| crystal | symmetry | system | method | calculated energy band gap [eV] |
|---|---|---|---|---|
| FeNb$_{2}$S$_{6}$ | Cm | uniaxially strained by -1.6% along [010] | HSE06+D3 | 1.78 |
| Rb$_{2}$ScAlF$_{4}$Cl$_{4}$ | I4/mmm | - | DSH | 8.86 |